First-principles data

GeTe [R3m], polar rhombohedral structure, in uniaxial strain normal to (11-20), lateral lattice held by GGA-PBEsol => σ_true (tension, ε = 1.2%) 1.25 GPa, σ_true (tension, ε = 3%) 2.92 GPa
amorphous indium gallium zinc oxide with an atomic ratio of In:Ga:Zn = 3:2:1, Ga atom (bonded to 4 O at 1.84 to 1.94 Å), quenched, defect-free, sample ID 3 by HSE06 on r²SCAN geometries (remark: such values missed their lab check; a learned potential made the glass) => ⁷¹Ga C_Q 13.8 MHz
amorphous indium gallium zinc oxide with an atomic ratio of In:Ga:Zn = 2:1:3, O atom (of a hydroxyl; neighbours Zn at 1.94 Å (which has 5 O), Zn at 1.97 Å (5 O); H at 0.966 Å; 0.97 Å from the defect) at interstitial H (charge -1; as a hydroxyl; nearest metals Zn at 2.3 Å, Zn at 2.4 Å, Ga at 2.7 Å, Zn at 2.9 Å and Ga at 3.0 Å) by r²SCAN ΔSCF (remark: a learned potential made the glass; it may ionize in a larger cell; metals trap two of the electrons, and in HSE06 such forms are almost never as stable as charge +1; without the cell's charged background, about 0.2 eV higher per unit of positive charge) => O 1s binding energy relative to the average for oxygen in the defect-free film 0.63 eV
amorphous HfO2 with 6.7 F atoms/nm², O atom (bonded to H and O, and to Hf of the surface; donating an H bond to F; one of 2 alike) of intact adsorbed H2O2, surface coverage 0.84 nm⁻² by r²SCAN ΔSCF on r²SCAN+rVV10 geometries (remark: its lab check passed, but had no case like this; one small patch, and a learned potential made the glass; the surface is metastable, as it has a lower form; a bond of the surface opens; less sure, as electrons probably drifted into a level that the hole pulls down) => E_B(O 1s) (adsorbate-free surface E_vac = 0, calibrated to one experimental line) 540.73 eV, XPS chemical shift of O 1s from the substrate component 5.10 eV, final-state component of the O 1s CLS (referenced to the substrate line) 1.34 eV
V_O near the a-ZrO2/a-SiO2 interface, 0.3 Å from interface 1 on the amorphous ZrO2 side by HISS (remark: one site in one model; a metastable level in HSE06; the same calculation in HSE06 missed its lab check) => defect level (+1/0) above E_V of a-ZrO2 3.05 eV
gaseous B(OH2), name: aquaboron by G0W0@ωB97X-D3(BJ)//ωB97X-D3(BJ) (remark: not checked against measurements) => BE of occupied level 1 (levels counted from the highest, degeneracies grouped) 6.5 eV, BE of occupied level 2 (levels counted from the highest, degeneracies grouped) 9.3 eV, BE of occupied level 3 (levels counted from the highest, degeneracies grouped) 10.5 eV, BE of occupied level 4 (levels counted from the highest, degeneracies grouped) 15.4 eV, BE of occupied level 5 (levels counted from the highest, degeneracies grouped) 18.6 eV, BE of occupied level 6 (levels counted from the highest, degeneracies grouped) 21.4 eV
reaction Al(C2H5)F2* → AlF2* + C2H5* on Al-terminated D0₂₃-ZrAl3(110) by optB88-vdW//rev-vdW-DF2 (remark: the same calculation in rev-vdW-DF2 missed its lab check) => E_a from the adsorbed reactant 0.51 eV, transition-state energy referenced to the vapour-phase reactant -1.59 eV
α-cristobalite SiO2(101) with 4.9 single silanols per nm², reaction O-H* + SiH2Me2 → O-SiHMe2* + H2 (first ligand exchange), 1.63 nm² cell by transition-state theory on rev-vdW-DF2//r²SCAN+rVV10 (remark: r2SCAN+rVV10 missed its lab check on barriers) => log10 surface reaction rate constant (s⁻¹, from the adsorbed state, 300 °C) -0.7, log10 surface reaction rate constant (s⁻¹, from the adsorbed state, 400 °C) 1.2
one Cs adatom on defective free-standing monolayer 1T-PtSe2 (one Pt vacancy), binding site reached from above the sheet by r²SCAN+rVV10 => Bader partial charge of cesium 0.87 e, Hirshfeld-partitioned spin magnetization on Cs 0.01 μ_B, total spin magnetic moment 1 μ_B, r_min(Cs–Se) 3.43 Å
PtAl2 [Fm-3m], fluorite-type structure, under a constant hydrostatic tension of 2 GPa, in tension along [111], other stresses relaxed, stress and strain counted from the hydrostatic state by RPBE (remark: past the first instability in r2SCAN) => σ_true (tension, ε = 17.5%) 12.1 GPa, σ_true (tension, ε = 20%) 12.6 GPa, σ_true (tension, ε = 22.5%) 13.0 GPa, σ_true (tension, ε = 25%) 13.3 GPa, σ_true (tension, ε = 27.5%) 13.6 GPa, σ_true (tension, ε = 30%) 13.5 GPa
B at the Σ3 (112)[1-10] symmetric tilt grain boundary (coherent twin) in bcc W, 1.36 solute atoms per nm² by GGA-PBEsol (remark: the same calculation in r2SCAN missed its lab check) => minimum segregation energy over all sites, relative to the most stable bulk W site (negative if bound) -1.64 eV
In adatom on freestanding 1H-MoS2 (monolayer, ε = 6% biaxial tension) with one S vacancy on each side, nearest to each other by rev-vdW-DF2 on r²SCAN+rVV10 geometries (remark: the same calculation in r2SCAN+rVV10 missed its lab check; the saddle is unconfirmed) => energy of the transition state for crossing the sheet, with the free atom as zero -1.59 eV, transition-state energy for passing through the sheet, relative to an adatom on the pristine sheet 0.52 eV